Computed values

Crystal & Symmetry & System & Method & Remark & Result \\
\hline
trigonal MgCuS$_2$ & P3m1 & (11-20)-oriented surface, 5.7 Å thin film & DFT (r2SCAN) & - & average nearest-neighbor distance ⟨d$_{NN}$⟩ 2.260 Å; distance between the top and bottom atomic planes of the slab 4.306 Å; shortest interatomic distance d$_{min}$ 2.194 Å \\
Y$_2$PtTe & - & (11-20)-oriented film, ca. 10 Å thick, in the ordered crystal's own setting, outermost Pt sites occupied by Pd & hybrid DFT (HSE06) & - & D(E) averaged from about 0.2 eV below to about 0.2 eV above E$_F$ 0.439 states/eV per atom \\
triclinic IrBiO$_4$ & P-1 & neutral Vac$_\text{Ir}$, 36-atom cell, μ$_i$ = μ$_i$(pure element) & hybrid DFT (HSE06) & doubtful: it includes the strain energy of another functional's geometry & formation enthalpy 6.3 eV \\
tetragonal HfZrBi & I4mm & (1 1 0)-oriented surface, 5.3 Å thin film & TM & - & work function 3.9 eV \\
orthorhombic HfAuIn & Cmcm & Cu$_\text{Au}$, site fraction 1/10 & DFT-PBEsol & - & energy of substitution 0.9 eV \\
orthorhombic YSc$_4$Hf & Amm2 & - & DFT-PBEsol & - & frequency of the lowest Γ-point optical mode (negative values denote imaginary frequencies) 66.78 cm⁻¹ \\
hexagonal KCoCl$_3$ & P6$_3$/mmc & (10-10)-oriented surface, 11.8 Å thin film & SCAN+rVV10 & - & magnetic moment per atom 0.6 μ_B/atom \\
IrNiCuAl & - & (110)-oriented film, t ≈ 8 Å, outermost Al atoms replaced with Pt & optB86b-vdW & - & D(E) averaged from about 0.2 eV below to about 0.2 eV above E$_F$ 1.063 states/eV per atom \\